## LaAgMo2O8 (space group I-4), +3% biaxial strain in the (001) plane, other dimensions held
r2SCAN results
min. optical phonon freq. at Γ (imag. as negative): 55.31 cm^-1
average high-frequency dielectric constant: 4.204
isotropically averaged refractive index n(λ → ∞): 2.050
ne − no: -0.022